Calculated properties

| compound | space group | system | method | result |
|---|---|---|---|---|
| Ga₂O₃ | C2/m, No. 12 | monoclinic β-gallia structure with a > c > b and β = 104°, sheared along [001] on (100), all other stresses zero | r2SCAN | τ_true at shear strain γ = 1.4% 1.21 GPa; τ_true at shear strain γ = 3.5% 2.99 GPa; τ_true at shear strain γ = 7% 5.94 GPa; τ_true at shear strain γ = 10.5% 8.95 GPa; τ_true at shear strain γ = 14% 11.8 GPa; τ_true at shear strain γ = 17.5% 14.5 GPa |
| 4H-SiC | - | complex formed by O in an interstitial position and N in an interstitial position, 4H polytype, charge -1, Cs symmetry, local vibrational mode: the 2nd highest of 5 | r2SCAN | mode kinetic energy fraction on the defect N 0.46; mode KE fraction on one C (1.42 Å from defect N) 0.34; mode kinetic energy fraction on the defect O 0.08; mode KE fraction on one Si (1.69 Å from defect N) 0.05; inclination to the c axis of the motion of the nitrogen atom in the defect 24 deg |